First-principles data

With DFT (r2SCAN), we obtain for Ba5Si6 (Cmmm) a mean ε2 over 800–2500 nm (interband only, no Drude term) of 17.

With DFT (r2SCAN), we obtain for B1 ZnO an elastic stiffness C11 of 262 GPa, an elastic stiffness C12 of 159 GPa and an elastic stiffness C44 of 95.4 GPa.